Simulation summary

formula	space group	system	theory	lowest zone-center optical phonon frequency (negative if imaginary) [1/cm]
AlVO₄ (aluminum vanadium oxide)	F-43m	(001) biaxial strain, ε = -2%	PBEsol	-64.57
LaHg3Al	I4mm	+1% biaxial strain in the (001) plane	PBEsol	29.50
Cu-Al compound CuAl	Pm-3m	+2.4% biaxial strain in (001), no Poisson relaxation	r2SCAN	234.5
CuF₃ (copper fluoride)	R-3c	+2.4% biaxial strain in (10-10), no Poisson relaxation	r2SCAN	78.49
CdZnSn2O6	R3	on the lattice of CoZnSn2O6	HISS	133.1
Sb₄AlNAs₄	I-4	-	rev-vdW-DF2	55.48
Ba-Sr-Pd-Ag compound BaSrPdAg	F-43m	-	HSE06	42.28
BeCu2Br4	I-42m	-	GFN1-xTB (tight binding)	54.57